Calculated properties

r2SCAN on r2SCAN+rVV10 geometries gives a surface Al atom (bonded to 3 N, and to C of the adsorbate; 1.7 Å below the adsorbate-free surface's top heavy atom) beside intact adsorbed InMe3 on partially F-terminated AlN(0001) (three F to every four top Al atoms) (coverage 1.00 × 10¹⁴ cm⁻²) (remark: the slab has an unscreened polarization field; partly dissociated, with a bond stretched by over 18%; at best metastable, as a reacted form is lower; a bond of the surface opens) a ground-state q_Bader(Al) of 2.37 e and a Bader charge of Al with the core hole (hole charge included) of 2.56 e.
r²SCAN gives Al at the B position (Al(B)) in hexagonal hafnium boride (HfB2) in P6/mmm an Al Bader charge of 1.62 e, an atomic magnetic moment of aluminum of 0 Bohr magnetons, a relaxation volume ΔV_rel of 11.3 Å3, a minimum Al-B distance of 1.99 angstrom and a minimum Al-Hf distance of 2.58 angstrom.
r²SCAN gives a complex of In at the Ga position and Al at the Ga position (In(Ga)–Al(Ga)) in α-GaN (charge 0, atom: Al with 4 N at 1.87 to 1.90 Å, part of the defect) an Al Bader charge q (ground state) of 2.41 e.
r2SCAN on r2SCAN+rVV10 geometries predicts that an Al atom (bonded to 3 Cl, and to O of the surface) of intact adsorbed AlCl3 on bare monoclinic HfO2(-111) (coverage 0.76 per nm²) has a ground-state q_Bader(Al) of 2.41 e, a Bader charge of Al with the core hole (hole charge included) of 2.65 e and a Bader electron gain ΔN of the adsorbate in response to core ionization (overestimates the transferred charge) of 0.23.
r²SCAN gives Hf on Al's site next to Y on Al's site in α-Al2O3 in R-3c (charge -1) an Al Bader charge (one atom, 2.6 Å from the defect center) of 2.51 e, an O Bader charge (one atom, 2.8 Å from the defect center) of -1.63 e, an O Bader charge (one atom, 2.9 Å from the defect center) of -1.60 e, an O Bader charge (one atom, 3.0 Å from the defect center) of -1.62 e, an O Bader charge (one atom, 3.2 Å from the defect center) of -1.61 e and an O Bader charge (one atom, 3.4 Å from the defect center) of -1.64 e.
r2SCAN on r2SCAN+rVV10 geometries predicts that an Al atom (in C3H11AlN; bonded to 2 H and N, and to 3 Mo of the surface) of reacted AlH3(NMe3) (split into C3H11AlN (on Mo) and H (on Mo)) on Mo(110) (clean surface) (coverage 0.89 × 10¹⁴ cm⁻²) (remark: other products may be lower) has a ground-state q_Bader(Al) of 1.55 e, a Bader charge of Al with the core hole (hole charge included) of 0.77 e and a Bader electron gain ΔN of the adsorbate in response to core ionization (overestimates the transferred charge) of 1.41.
r2SCAN on r2SCAN+rVV10 geometries gives an Al atom (bonded to N, and to 3 Rh of the surface) of intact adsorbed AlH3(NMe3) on Rh(111) (clean surface) (coverage 1.01 × 10¹⁴ cm⁻²) (remark: partly dissociated, with a bond stretched by over 18%) a ground-state q_Bader(Al) of 2.19 e, a Bader charge of Al with the core hole (hole charge included) of 1.55 e and a Bader electron gain ΔN of the adsorbate in response to core ionization (overestimates the transferred charge) of 1.58.
r²SCAN gives Al diffusing by the vacancy mechanism in hexagonal vanadium nitride (VN) in P-6m2 (begun from Al on an N site and an N vacancy, lowest pair configuration with Al relocated to an V site) (remark: a structure wasn't relaxed in its final electronic state) a net Bader charge of the Al atom in the transition state of 2.30 e, a m_Al at the TS of 0.01 Bohr magnetons, a defect relaxation volume in the saddle-point configuration of 13.4 Å3, a shortest Al-N interatomic distance at the saddle point of 1.81 angstrom and a shortest Al-V interatomic distance at the saddle point of 2.21 angstrom.